Computed values

Q: What does r2SCAN give for monoclinic CaSnP<sub>2</sub>O<sub>8</sub> (No. 12)?
A: The bulk modulus B is 78 GPa.